At the r²SCAN+rVV10 level, a surface N atom (bonded to 2 H, and to C of the adsorbate; 0.9 Å above the adsorbate-free surface's top heavy atom) beside reacted CO2 (turned into CH2NO2 (with NH2 from the slab, on Si)) on amorphous Si3N4 surface with 4.3 NH2 and 4.3 NH groups per nm² (adsorption density 0.86 nm⁻²) (remark: one small patch, and a learned potential made the glass; the surface is metastable, as it has a lower form; other products may be lower) shows a min. N-H bond distance of 1.00 Å, a length of the longest nitrogen–hydrogen bond of 1.01 Å and a N–C bond length to the adsorbate of 1.35 Å.